Task: estimate the DFT (PBEsol) result for Zn3GeTe2F6 [C2].
Answer: VRH shear modulus G 19.85 GPa, E_Hill 51.35 GPa and Hill-averaged Poisson ratio 0.293

Q: What does DFT (r2SCAN) give for Rb2Hg3Sn2S8 [#2] (remark: doubtful)?
A: The directional harmonic mean hole mass ⟨1/m_h*⟩⁻¹ is 1.395 m_0.

Q: What does PBE0 give for cadmium substituting for zinc in ZnIn2SnAs4 [#121] (sublattice concentration 1/4)?
A: The theoretical largest energy gap near the Fermi level is 1.001 eV and the theoretical electronic gap between occupied and empty levels is 1.001 eV.

Task: estimate the DFT (PBEsol) result for the (11-20) surface of AgAlSe2 [R-3m] (5.6 Å film).
Answer: surface energy σ 0.5 J/m^2

Q: What does DFT (r2SCAN) give for a (0001) slab of Au5In2Sb2 [#164] (13.6 Å thin film) (remark: doubtful)?
A: The DOS near E_F (about ±0.2 eV) is 0.478 states/eV per atom.

Q: What does hybrid DFT (HSE06) give for a neutral barium-on-strontium antisite in BaSr2S3 [#164] (supercell size: 24 atoms)?
A: The theoretical largest energy gap near the Fermi level is 3.198 eV and the theoretical electronic gap between occupied and empty levels is 3.198 eV.

Q: What does r2SCAN+rVV10 give for a neutral Ga vacancy (site 1 of 3) in Ga3Al2N2P3 [Cm] (30-atom cell, from the pure elements)?
A: The defect formation enthalpy ΔH_f is 3.8 eV.

Q: What does hybrid DFT (HSE06) give for Ru4CoAu4 [#139]?
A: The total magnetic moment per atom is 0.9 Bohr magnetons per atom.

Q: What does r2SCAN+D3(BJ) give for a (100) slab of Mg2CdZn2Se5 [#44] (8.2 Å thin film) (remark: doubtful: it includes the strain energy of another functional's geometry)?
A: The surface energy σ is 0.6 J/m^2.

Q: What does HISS give for a (001) slab of monoclinic EuI2 (7.7 Å thin film)?
A: The max. atomic spin moment m_s is 6.984 μ_B.

Task: estimate the DSH result for a neutral Cl vacancy (4-fold site) in KNa2SbCl6 [R3] (30-atom cell).
Answer: theoretical electronic gap between occupied and empty levels 3.474 eV, total spin magnetic moment of the cell 1 μ_B and max. atomic spin moment m_s 0.399 μ_B

Task: estimate the hybrid DFT (HSE06) result for a neutral missing potassium atom (site 3 of 3) in RbK3Ag2Sb2 [#6] (supercell size: 32 atoms) (remark: doubtful: the moment doesn't fit the electron count, so bands are partly filled on this k-mesh).
Answer: theoretical largest energy gap near the Fermi level 1.472 eV, theoretical electronic gap between occupied and empty levels 0.000 eV, total spin magnetic moment of the cell 0.752 μ_B and max. atomic spin moment m_s 0.302 μ_B

Q: What does HSE03 give for a (11-20) slab of MgSn4Te5 [#166] (6.6 Å thin film)?
A: The electron affinity χ is 4.5 eV.

Q: What does DFT (PBEsol) give for BaNiGe [#64]?
A: The min. optical phonon freq. at Γ (imag. as negative) is 32.75 cm-1.

Task: estimate the AM05 result for a neutral nitrogen self-interstitial in Sc6AlN7 [#148] (supercell size: 28 atoms).
Answer: theoretical electronic gap between occupied and empty levels 0.000 eV

Q: What does HSE12s give for a (001) slab of Pt6Ni5P [#71] (11.5 Å thin film) (remark: doubtful)?
A: The electron work function is 4.9 eV.

Task: estimate the DFT (PBEsol) result for a (010) slab of La5IrGa2 [#55] (6.0 Å thin film).
Answer: DOS near E_F (about ±0.2 eV) 1.155 states/eV per atom

Q: What does DD-RSH-CAM give for a neutral missing gallium atom (site 1 of 6) in InGa3N4 [#156] (supercell size: 48 atoms)?
A: The theoretical electronic gap between occupied and empty levels is 0.674 eV, the total spin magnetic moment of the cell is 3 μ_B and the max. atomic spin moment m_s is 0.652 μ_B.

Q: What does DFT (r2SCAN) give for Zn substituting for Tl in Tl2Fe3S4 [Ibam] (25% Zn) (remark: doubtful)?
A: The DOS near E_F (about ±0.4 eV) is 0.387 states/eV per atom, the degree of spin polarisation around E_F is 3.50 %, the total spin magnetic moment of the cell is 7.024 μ_B and the max. atomic spin moment m_s is 3.136 μ_B.

Task: estimate the hybrid DFT (HSE06) result for a neutral mercury-on-zinc antisite in CdHg2ZnTe4 [#115] (supercell size: 32 atoms).
Answer: average displacement of first-nearest-neighbor atoms away from the defect site 0.132 angstrom and largest displacement magnitude among host-lattice atoms 0.135 angstrom

Task: estimate the DFT (PBEsol) result for boron substituting for oxygen in MgO2 [#205] (B doping level: 3.12%).
Answer: total spin magnetic moment of the cell 1 μ_B and max. atomic spin moment m_s 0.121 μ_B

Task: estimate the HISS+SOC result for a neutral Ge interstitial in La4Ge3 [I-43d] (28-atom cell).
Answer: DOS near E_F (about ±0.4 eV) 0.276 states/eV per atom

Q: What does hybrid DFT (HSE06) give for selenium substituting for phosphorus (next to 2 Ga and 2 In) in InGa2Al2P5 [#119] (Se doping level: 20%)?
A: The theoretical largest energy gap near the Fermi level is 1.691 eV and the theoretical electronic gap between occupied and empty levels is 0.000 eV.

Task: estimate the DFT (LDA) result for bismuth substituting for germanium in GeF2 [#19] (sublattice concentration 1/8).
Answer: total spin magnetic moment of the cell 1 μ_B and max. atomic spin moment m_s 0.330 μ_B

Task: estimate the evGW@r2SCAN result for Y2O2BrI [#99].
Answer: theoretical largest energy gap near the Fermi level 5.698 eV and theoretical electronic gap between occupied and empty levels 5.698 eV

Q: What does hybrid DFT (HSE06) give for YLuSb2O8 [C2]?
A: The ρ is 7.227 g/cc, the mean nearest-neighbor separation is 1.985 angstrom, the lattice parameter along the a axis is 6.904 angstrom, the lattice parameter b is 10.88 angstrom, the c lattice constant is 5.009 angstrom and the angle between the a and c axes of the conventional cell is 129.1 °.

Task: estimate the DFT (r2SCAN) result for Na substituting for Si in TaSi2 [P3112] (1 in 18).
Answer: lattice parameter along the a axis 4.804 angstrom, c lattice constant 6.623 angstrom, average of the 14 shortest interatomic distances from the doping site 2.884 angstrom and relative variation of the volume per atom 2.081 %

Task: estimate the DFT (r2SCAN) result for Au substituting for Ni in TiNiAg [I4mm] (1 in 9).
Answer: energy of substitution 0.0 eV

Task: estimate the DFT (r2SCAN) result for gold substituting for iron in L12 Fe3Ga [#221] (sublattice concentration 1/24).
Answer: energy of substitution 0.7 eV

Task: estimate the DFT (r2SCAN) result for nickel substituting for zinc in Ti2RuZn [#123] (sublattice concentration 1/8).
Answer: lattice parameter along the a axis 3.085 angstrom, c lattice constant 6.179 angstrom, average of the 8 shortest interatomic distances from the doping site 2.666 angstrom and relative variation of the volume per atom -0.793 %

Q: What does mBEEF give for Mn3Ni [#194] (remark: doubtful: it includes the strain energy of another functional's geometry)?
A: The E_f is 0.3 eV atom⁻¹.

Task: estimate the r2SCAN+rVV10 result for a sheet of HgGaTeI [#156] (1-layer slab).
Answer: average electron effective mass 0.32 m_0